Calculated properties

At the rev-vdW-DF2 on r²SCAN+rVV10 geometries level, the reaction Si-N + H2S → Si-SH + H-N of one molecule with one Si-N bond in amorphous Si2N2O (at one 1.69 Å bond picked as typical, with the attacked Si bonded to 3 N and 1 O, and the leaving N to 3 Si at angles of 121° and 139° to the bond) (remark: barely checked against measurements; a learned potential made the glass; other bonds change too; probably about 0.2 eV too low, to judge by coupled cluster on molecules; the attacked bond doesn't fully break) shows a transition-state energy (relative to the free gas and the empty glass) of 3.20 eV and an activation barrier (from the molecule's lowest state beside the bond) of 0.48 eV.
At the r²SCAN level, a nitrogen dangling bond with two Si neighbours and one Ga neighbour plus an added H atom, near the interface of Si₃N₄ grown on the polar faces of Al₀.₂₅Ga₀.₇₅N (1.1 Å into the amorphous Si3N4 from interface 1, the metal face, (0001), of Al0.25Ga0.75N against Si3N4) (remark: one site in one model; a lower structure may be missing; not checked against measurements) shows a binding energy (positive if bound) relative to interstitial H 5.7 Å into the amorphous Si3N4 (Fermi level at mid-gap of Al0.25Ga0.75N) of 1.52 eV.